First-principles data

According to r²SCAN+D3(BJ), the (001) surface of tetragonal YNbO4 (space group I41/a) (13.6 Å film) has a surface energy γ of 1.2 J/m2. At the HISS level, a (101̄0) slab of Pt₅Co (space group P6̄2m) (12.3 Å film) (remark: doubtful: it includes the strain energy of another functional's geometry) shows a surface energy γ of 1.3 J/m2. According to HSE, a (110) slab of NbTi (space group P4/mmm) (12.1 Å film) (remark: doubtful: it includes the strain energy of another functional's geometry) has a surface energy γ of 2.2 J/m2. At the r²SCAN level, a (112̄0) slab of Al₂In₂PAs₃ (space group P3m1) (10.3 Å film) shows a surface energy γ of 0.6 J/m2. At the GGA-PBEsol level, a (110) slab of CoMnO₄ (space group Imma) (8.0 Å film) (remark: doubtful) shows a surface energy γ of 0.9 J/m2. According to PET-OMat-S (machine-learned potential), a (101̄0) slab of Pd₂ZrLaSb₂ (space group P3̄m1) (7.9 Å film) has a surface energy γ of 1.0 J/m2. According to HSE, a (101̄0) slab of Mn₃Zr₃Ge₂Si (space group P6̄2m) (17.0 Å film) (remark: doubtful: it includes the strain energy of another functional's geometry) has a surface energy γ of 2.3 J/m2. According to GGA-PBEsol, a (110) slab of AlMoTaTi (space group P4mm) (4.6 Å film) has a surface energy γ of 2.3 J/m2. According to r²SCAN, the (100) surface of PdAgO2 (space group C2/m) (17.2 Å film) has a surface energy γ of 1.0 J/m2. At the HSE level, a (001) slab of Au₃LaSr (space group Cmcm) (9.1 Å film) (remark: doubtful: it includes the strain energy of another functional's geometry) shows a surface energy γ of 0.8 J/m2. At the PET-OMat-S (machine-learned potential) level, a (112̄0) slab of SnTi₄PN₂ (space group P6̄m2) (4.7 Å film) shows a surface energy γ of 1.7 J/m2. According to HSE, a (100) slab of Al₂Pd₅La (space group I4/mmm) (4.2 Å film) (remark: doubtful: it includes the strain energy of another functional's geometry) has a surface energy γ of 1.3 J/m2. At the PET-OMat-S (machine-learned potential) level, a (100) slab of Ir₈Fe₃ (space group C2/m) (12.2 Å film) shows a surface energy γ of 3.0 J/m2. At the LDA level, a (101̄0) slab of ordered InP₀.₂₅As₀.₇₅ (space group R3̄m) (5.7 Å film) (remark: doubtful: it includes the strain energy of another functional's geometry) shows a surface energy γ of 0.7 J/m2. At the GGA-PBEsol level, a (100) slab of GaIn₂Sc₂N₅ (space group C2/m) (4.6 Å film) shows a surface energy γ of 2.5 J/m2. At the HISS+SOC level, a (100) slab of Ga₂InBaGe (space group C2) (7.2 Å film) (remark: doubtful: it includes the strain energy of another functional's geometry) shows a surface energy γ of 0.5 J/m2.